We ran PBEsol on HSE06 geometries on a F interstitial complexed with N substituting for O in monoclinic hafnium oxide (charge -1, spin 1/2, on the O site with 3 Hf at a mean 2.08 Å, about C1 symmetry, nucleus: Hf with 7 O at 2.05 to 2.31 Å and 1 F at 2.20 Å, 4.19 Å from the atom with the most spin) (remark: this charge is never the stable one) and found that its net spin within the atom's Voronoi cell is 0.006 electrons.
When a Mn interstitial in silicon (Si) (charge +2, spin 5/2, about Td symmetry, nucleus: Si with 4 Si at 2.35 to 2.43 Å and 1 Mn at 2.48 Å, 2.48 Å from the atom with the most spin, mean of 4 alike) is calculated with DD-PBE0 on HSE06 geometries, the net spin within the atom's Voronoi cell is 0.077 electrons.
We ran PBEsol on HSE06 geometries on Pt substituting for Si in β-silicon nitride (charge -3, spin 1/2, about C1 symmetry, nucleus: Si with 4 N at 1.66 to 1.77 Å, 3.26 Å from the atom with the most spin) and found that its net spin within the atom's Voronoi cell is 0.009 electrons.
We ran PBEsol on HSE06 geometries on P on Si's site next to interstitial O in α-quartz SiO2 (P3221) (charge 0, spin 1/2, about C2 symmetry, nucleus: P with 5 O at 1.57 to 1.65 Å, part of the defect, 1.57 Å from the atom with the most spin) and found that its net spin within the atom's Voronoi cell is -0.019 electrons.
We ran DD-PBE0 on HSE06 geometries on F substituting for C complexed with B substituting for C in 4H-silicon carbide (P63mc) (4H polytype, charge +1, spin 1/2, on the quasi-cubic site of C and the quasi-cubic site of C, about C1 symmetry, nucleus: Si with 4 C at 1.87 to 1.90 Å, 3.12 Å from the atom with the most spin) (remark: this charge is never the stable one) and found that its net spin within the atom's Voronoi cell is 0.017 electrons.
When a Si vacancy in hafnium silicate (HfSiO4) (I41/amd) (charge +1, spin 3/2, about Cs symmetry, nucleus: Hf with 8 O at 2.11 to 2.22 Å, 4.63 Å from the atom with the most spin) is calculated with PBEsol on HSE06 geometries (remark: this charge is never the stable one; a lower, rearranged state exists; the state is in doubt; the ground state is unsure), the net spin within the atom's Voronoi cell is -0.010 electrons.
When Fe substituting for Ti in rutile (titanium dioxide) (charge -2, spin 2, about D2h symmetry, nucleus: Fe with 6 O at 2.04 to 2.10 Å, part of the defect and with the most spin) is calculated with r2SCAN on HSE06 geometries, the net spin within the atom's Voronoi cell is 3.700 electrons.